Calculated properties

Within LDA, Sc5Se4S (I4/m, #87) (remark: doubtful: it includes the strain energy of another functional's geometry) is found to have an E_f of -1.81 eV/atom.
Ga2AuMgBa (Imm2, #44) was studied in HSE06 (remark: doubtful: it includes the strain energy of another functional's geometry), where its E_f equals -0.52 eV/atom.
Sr5S4Se (C2/m, #12) was studied in r2SCAN+D3(BJ)-ATM, where its E_f equals -2.53 eV/atom.
PtCo5Fe3 (Imm2, #44) was studied in HSE06 (remark: doubtful: it includes the strain energy of another functional's geometry), where its E_f equals -0.14 eV/atom.